Computed values

| Crystal | Space group | Case | Method | Remark | Result |
|---|---|---|---|---|---|
| orthorhombic CdScInSe4 | P222 | - | MACE-MPA-0 (machine-learned potential) | - | shear modulus (Hill average) 10.96 GPa; Young's modulus (Hill average) 28.41 GPa; highest zone-centre vibration of the computed cell 234.8 cm⁻¹; energy of mixing from CdIn2Se4 and CdSc2Se4 in the P-42m structure 17.73 meV/atom; Poisson's ratio (Hill average) 0.296; longitudinal speed of sound in a polycrystal 2.888 km/s |
| rhombohedral ScZnInO4 | R3m | (11-20) slab, 6.8 Å film | DFT (PBEsol) | - | electron affinity 3.62 eV |
| tetragonal Li4NH | I41/a | (110) slab, 6.8 Å film | LAK | doubtful: it includes the strain energy of another functional's geometry | surface energy 0.83 J/m² |
| rhombohedral InGaNAs | R3m | (11-20) slab, 3.6 Å film | DFT-LDA | doubtful: it includes the strain energy of another functional's geometry | surface energy 0.14 J/m² |
| anti-NiAs-type NbN | - | (10-10) slab, 5.1 Å film | DFT (PBE) | - | density of states within about 0.2 eV of the Fermi level 0.781 states/eV per atom |
| tetragonal Rb4HCl3 | P4/mmm | fluorine-on-chlorine substitution (F_Cl) (site 1 of 2), 1 in 12 | HSE06 hybrid DFT | - | calculated widest gap near the Fermi level 4.328 eV; calculated gap between filled and empty levels 4.328 eV |
| cubic BAs | F-43m | neutral As vacancy, 32-atom cell | DFT (PBEsol) | - | net spin moment of the cell 0.999 μB; largest spin moment on one atom 0.040 μB |
| monoclinic MgHfO3 | C2/m | - | DFT (PBE) | - | formation energy -3.14 eV per atom |